| Formula | Space group | Theory | Result | observed |
|---|---|---|---|---|
| Be2MgSe3 | Cc | r²SCAN | density 3.88 g/cm^3; decomposition energy (negative if stable) 49 meV atom⁻¹; cohesive energy (E_coh) 3.89 eV per atom | - |
| AuRbTe | P63/mmc | r2SCAN+rVV10 | density 6.92 g/cm^3; decomposition energy (negative if stable) -48 meV atom⁻¹; cohesive energy (E_coh) 3.12 eV per atom; N(E_F) 0.02 per eV per atom | - |
| Co16Zr6Ge7 | Fm-3m | r²SCAN | density 8.56 g/cm^3; decomposition energy (negative if stable) 37 meV atom⁻¹; cohesive energy (E_coh) 5.12 eV per atom; N(E_F) 0.40 per eV per atom | - |
| Co4Mn3Ge | R-3m | r²SCAN | density 8.55 g/cm^3; decomposition energy (negative if stable) 31 meV atom⁻¹; cohesive energy (E_coh) 4.26 eV per atom; N(E_F) 0.55 per eV per atom | - |
| SnRhNiMn | F-43m | r²SCAN | density 9.50 g/cm^3; decomposition energy (negative if stable) 52 meV atom⁻¹; cohesive energy (E_coh) 4.52 eV per atom; N(E_F) 0.83 per eV per atom | - |
| MoNiP | P-62m | r²SCAN | density 8.47 g/cm^3; decomposition energy (negative if stable) -43 meV atom⁻¹; cohesive energy (E_coh) 5.14 eV per atom; N(E_F) 0.79 per eV per atom | density 8.26 g/cm³ (ordered Fe2P (C22) type, measured density) |
| HfTe | P4/nmm | rev-vdW-DF2 | density 10.45 g/cm^3; decomposition energy (negative if stable) 4 meV atom⁻¹; N(E_F) 0.61 per eV per atom | - |
| BiPd6Mn | P4/mmm | r²SCAN | density 11.68 g/cm^3; decomposition energy (negative if stable) 2 meV atom⁻¹; cohesive energy (E_coh) 4.07 eV per atom; N(E_F) 0.56 per eV per atom | - |
| ThB2C2 | P4/mbm | r²SCAN | density 8.28 g/cm^3; decomposition energy (negative if stable) 21 meV atom⁻¹; cohesive energy (E_coh) 7.16 eV per atom; N(E_F) 0.21 per eV per atom | - |
| SnCdP2 chalcopyrite | - | r2SCAN+rVV10 | density 4.82 g/cm^3; decomposition energy (negative if stable) -31 meV atom⁻¹; cohesive energy (E_coh) 3.14 eV per atom | density 4.86 g/cm³ (chalcopyrite, from lattice constants) |
| Ga4Ba3O9 | P-1 | r²SCAN | density 5.17 g/cm^3; decomposition energy (negative if stable) -19 meV atom⁻¹; cohesive energy (E_coh) 5.22 eV per atom | - |
| Fe2MoB4 | Immm | r²SCAN | density 7.11 g/cm^3; decomposition energy (negative if stable) 30 meV atom⁻¹; cohesive energy (E_coh) 5.99 eV per atom; N(E_F) 0.31 per eV per atom | - |